We ran r2SCAN meta-GGA on M-neodymium orthotantalate and found that its crystallographic density D$_{x}$ is 8.11 g/cm³ and its formation energy ΔE$_{cp}$ relative to the most competing phases is -63 meV per atom.

As measured, Fe3(PO4)2(OH)3 (Pbcn) has a density of 3.35 g/cm³ (kryzhanovskite, calculated from X-ray cell). We ran r2SCAN+U on orthorhombic Fe$_{3}$(PO$_{4}$)$_{2}$(OH)$_{3}$ [Pbcn] and found that its crystallographic density D$_{x}$ is 3.62 g/cm³ and its formation energy ΔE$_{cp}$ relative to the most competing phases is 28 meV per atom.

When monoclinic N$_{4}$S$_{4}$O$_{2}$ [P2$_{1}$/c] is calculated with r2SCAN+rVV10, the crystallographic density D$_{x}$ is 2.26 g/cm³, the formation energy ΔE$_{cp}$ relative to the most competing phases is 414 meV per atom and the cohesive energy of the solid is 3.64 eV/atom.

When rhombohedral Ti$_{4}$WC$_{5}$ [R-3m] is calculated with r2SCAN meta-GGA, the crystallographic density D$_{x}$ is 7.11 g/cm³, the formation energy ΔE$_{cp}$ relative to the most competing phases is 48 meV per atom, the cohesive energy of the solid is 7.27 eV/atom and the D(E$_{F}$) is 0.20 per eV per atom.

When hexagonal Ti$_{2}$SiN [P6$_{3}$/mmc] is calculated with DFT (PBEsol), the crystallographic density D$_{x}$ is 4.76 g/cm³, the formation energy ΔE$_{cp}$ relative to the most competing phases is 16 meV per atom and the D(E$_{F}$) is 0.34 per eV per atom.

Experiment gives Cu2HgSiS4 (wurtz-stannite, Pmn21) a density of 5.218 g/cm³ (300 K, X-ray). We ran r2SCAN+rVV10 on tetragonal Cu$_{2}$HgSiS$_{4}$ [I-42m] and found that its crystallographic density D$_{x}$ is 5.30 g/cm³, its formation energy ΔE$_{cp}$ relative to the most competing phases is -5 meV per atom and its cohesive energy of the solid is 3.76 eV/atom.

When Heusler ThAu$_{2}$In is calculated with r2SCAN+rVV10, the crystallographic density D$_{x}$ is 13.70 g/cm³, the formation energy ΔE$_{cp}$ relative to the most competing phases is -53 meV per atom, the cohesive energy of the solid is 4.85 eV/atom and the D(E$_{F}$) is 0.47 per eV per atom.

When NdNi2Bi2 [P4/nmm] is calculated with r2SCAN meta-GGA, the crystallographic density D$_{x}$ is 10.46 g/cm³, the formation energy ΔE$_{cp}$ relative to the most competing phases is 131 meV per atom and the D(E$_{F}$) is 0.43 per eV per atom.

We ran r2SCAN meta-GGA on cubic Zn$_{2}$V$_{2}$O$_{7}$ (zinc pyrovanadate) [Fd-3m] and found that its crystallographic density D$_{x}$ is 5.08 g/cm³, its formation energy ΔE$_{cp}$ relative to the most competing phases is 209 meV per atom and its cohesive energy of the solid is 4.96 eV/atom.

We ran r2SCAN meta-GGA on tetragonal Mo$_{27}$N [I4/mmm] (no spin) and found that its crystallographic density D$_{x}$ is 10.06 g/cm³, its cohesive energy of the solid is 5.58 eV/atom and its D(E$_{F}$) is 0.692 per eV per atom.

Experiment gives Sr2SiO4 (orthorhombic, Pnma) a density of 4.506 g/cm³. We ran r2SCAN+rVV10 on beta-Sr2SiO4 [P21/c] and found that its crystallographic density D$_{x}$ is 4.59 g/cm³, its formation energy ΔE$_{cp}$ relative to the most competing phases is -64 meV per atom and its cohesive energy of the solid is 6.21 eV/atom.

We ran r2SCAN meta-GGA on monoclinic V$_{4}$Al$_{5}$ [C2/m] and found that its crystallographic density D$_{x}$ is 4.24 g/cm³, its cohesive energy of the solid is 4.35 eV/atom and its D(E$_{F}$) is 0.38 per eV per atom.

When monoclinic Ba$_{15}$LaCu$_{8}$O$_{24}$ [C2] is calculated with r2SCAN+U, the crystallographic density D$_{x}$ is 6.30 g/cm³ and the formation energy ΔE$_{cp}$ relative to the most competing phases is 15 meV per atom.

When hexagonal KNi$_{3}$Ge$_{2}$ [P6$_{3}$/mmc] is calculated with r2SCAN meta-GGA, the crystallographic density D$_{x}$ is 5.61 g/cm³, the formation energy ΔE$_{cp}$ relative to the most competing phases is 41 meV per atom, the cohesive energy of the solid is 3.98 eV/atom and the D(E$_{F}$) is 0.50 per eV per atom.

We ran r2SCAN+rVV10 on Nb3WMo [C2/m] and found that its crystallographic density D$_{x}$ is 10.99 g/cm³, its formation energy ΔE$_{cp}$ relative to the most competing phases is 3 meV per atom, its cohesive energy of the solid is 6.98 eV/atom and its D(E$_{F}$) is 0.70 per eV per atom.

We ran r2SCAN meta-GGA on hexagonal SrAl$_{5}$ [P6/mmm] and found that its crystallographic density D$_{x}$ is 2.99 g/cm³, its formation energy ΔE$_{cp}$ relative to the most competing phases is 63 meV per atom, its cohesive energy of the solid is 3.45 eV/atom and its D(E$_{F}$) is 0.40 per eV per atom.

We ran r2SCAN+rVV10 on trigonal ordered Mg$_{0.2}$Zn$_{0.8}$Te [P3m1] and found that its crystallographic density D$_{x}$ is 5.27 g/cm³, its formation energy ΔE$_{cp}$ relative to the most competing phases is 17 meV per atom and its cohesive energy of the solid is 2.72 eV/atom.

In experiments on CaMoO3 (Pnma), the density is 5.171 g/cm³ (perovskite type, X-ray cell volume). We ran r2SCAN meta-GGA on orthorhombic CaMoO$_{3}$ [Pnma] and found that its crystallographic density D$_{x}$ is 5.16 g/cm³, its formation energy ΔE$_{cp}$ relative to the most competing phases is 35 meV per atom, its cohesive energy of the solid is 5.86 eV/atom and its D(E$_{F}$) is 0.25 per eV per atom.

We ran r2SCAN meta-GGA on hexagonal Ti$_{4}$AlCO$_{2}$ [P6$_{3}$/mmc] and found that its crystallographic density D$_{x}$ is 4.75 g/cm³, its formation energy ΔE$_{cp}$ relative to the most competing phases is 59 meV per atom, its cohesive energy of the solid is 6.21 eV/atom and its D(E$_{F}$) is 0.54 per eV per atom.

When monoclinic Ca$_{3}$MoO$_{6}$ [P2$_{1}$/c] is calculated with r2SCAN meta-GGA, the crystallographic density D$_{x}$ is 4.06 g/cm³, the formation energy ΔE$_{cp}$ relative to the most competing phases is 8 meV per atom and the cohesive energy of the solid is 5.83 eV/atom.

We ran r2SCAN meta-GGA on orthorhombic CaIn$_{2}$O$_{4}$ (calcium indium oxide) [Pnma] and found that its crystallographic density D$_{x}$ is 6.30 g/cm³, its formation energy ΔE$_{cp}$ relative to the most competing phases is -23 meV per atom and its cohesive energy of the solid is 4.87 eV/atom.

We ran r2SCAN+rVV10 on orthorhombic BaAl$_{2}$Te$_{2}$Se$_{2}$ [Cccm] and found that its crystallographic density D$_{x}$ is 4.46 g/cm³, its formation energy ΔE$_{cp}$ relative to the most competing phases is 25 meV per atom and its cohesive energy of the solid is 4.14 eV/atom.

Experiment gives AgBC4N4 (P-43m) a density of 1.964 g/cm³ (cubic, X-ray density). When cubic AgBC$_{4}$N$_{4}$ (silver tetracyanoborate) [P-43m] is calculated with r2SCAN meta-GGA, the crystallographic density D$_{x}$ is 1.95 g/cm³, the formation energy ΔE$_{cp}$ relative to the most competing phases is 585 meV per atom and the cohesive energy of the solid is 5.56 eV/atom.

When tetragonal TiIn$_{7}$Ga$_{8}$Sb$_{16}$ [I-42m] is calculated with r2SCAN+rVV10, the crystallographic density D$_{x}$ is 5.57 g/cm³, the formation energy ΔE$_{cp}$ relative to the most competing phases is 63 meV per atom and the cohesive energy of the solid is 3.05 eV/atom.